Simulation summary

Crystal & Symmetry & System & Theory & Remark & Result \\
\hline
gaseous RuH(chd)Br(CO)2 & - & chd: 1,3-cyclohexadiene & ωB97X-D3(BJ) & - & electric dipole moment 5.53 D \\
β-Si₃N₄(0001) functionalized with NH₂ at 6.0/nm² and NH at 6.0/nm² & - & band of the free N-H stretch of hydrogen-bonded NH2 bonded to Si (the lower in wavenumber of 2 such; one mode per cell) at the reacting site after the step N-HfCl(NH2)2* + NH3 → N-Hf(NH2)3* + HCl (earlier: HfCl4 binds at N-H and loses Cl as HCl, then NH3 replaces the grafted group's Cl with NH2, releasing HCl (twice)), 1.5 nm² supercell & DFT-PBEsol & not checked against measurements; the product may have lower forms; rough, from few k-points & per-cell infrared absorption intensity summed over x and y in the surface plane 28 km/mol \\
α-cristobalite SiO₂(101) slab bearing 4.9 single silanols (≡Si-OH) per square nanometer of surface & - & band of the Si-O stretch of OH bonded to Hf and Si (one mode per cell) at the reacting site after the step O-HfCl3* + O → O-HfOCl2* + Cl (earlier: HfCl4 binds at O-H and loses Cl as HCl), 1.6 nm² supercell & DFT-PBEsol & the product may have lower forms & d_avg of the bonds involved in the stretching mode 1.696 angstrom \\
the gas-phase abstraction MoHCp(CO)3 + NH2 → MoCp(CO)3 + NH3 & - & - & ωB97X-D3(BJ) & - & S(products) − S(reactants) at 298 K and 1 bar 13.0 J/(mol K); change in zero-point energy on reaction 18.2 kJ/mol \\
acid-promoted Si-C bond cleavage of Si(OH)₃-CF₃ by H₃O⁺ in aqueous solution, a cluster model for as-deposited and plasma-treated low-k dielectrics & - & extra explicit waters: 3, etchant: 1 M, mechanism: associative & ωB97M-V/SMD//B3LYP-D4 & this method missed its lab check; probably too high, as the hydronium must stay beside the bond & free energy of the pre-reaction complex with respect to the isolated reactants at 25 °C 31.2 kJ/mol; ΔG‡(TS1) vs. separated reactants (Si–O formation + H transfer, 25 °C) 100.4 kJ/mol; ΔG_IM relative to the sum of the isolated reactants (adduct intermediate, T = 25 °C) 85.7 kJ/mol; G_rel of TS2 (Si–C scission + 2 H transfers, 25 °C, zero at isolated reactants) 146.5 kJ/mol; ΔG of the product complex vs. separated reactants (25 °C) -70.6 kJ/mol \\
zinc sulfide & #216 & S-site P at a perfect (undissociated) screw dislocation, Burgers vector 1/2⟨110⟩, line along ⟨110⟩, core structure: shuffle set, in the middle of a six-membered ring, one defect per 15.2 Å of line & DFT-r2SCAN & this method missed its lab check in Si & defect–dislocation binding energy for q = -1, positive for attraction 0.15 eV; defect–dislocation binding energy for q = +1, positive for attraction 1.37 eV; defect–dislocation binding energy for q = 0, positive for attraction 0.44 eV \\
amorphous Al2O3 on β-Ga2O3(-201) & - & O atom (bonded to 3 Al at 1.73 to 2.15 Å; 4.5 Å from the defect's centre; 3.4 Å into the amorphous Al2O3 from the interface) at an O vacancy (charge 0; 2.6 Å into the amorphous Al2O3 from the interface) in a stack & PBEsol ΔSCF on HSE06 geometries & atoms' shifts narrowly missed their lab check; one small model of the interface; the glass has partly ordered & O 1s binding energy shift with respect to the same atom without the defect -0.04 eV; O 1s chemical shift due to initial-state effects, relative to the same atom in the defect-free system -0.04 eV; core-hole screening contribution to the O 1s shift with respect to the same atom in the absence of the defect 0.00 eV \\
MoC & P-6m2 & Zn migration by the interstitial mechanism & RPBE on r2SCAN geometries & not checked against measurements & in-plane migration barrier, (001) plane 1.83 eV; upper bound on the migration barrier for three-dimensional diffusion 4.60 eV; highest saddle-point energy along the Zn diffusion path relative to bulk Zn 8.58 eV \\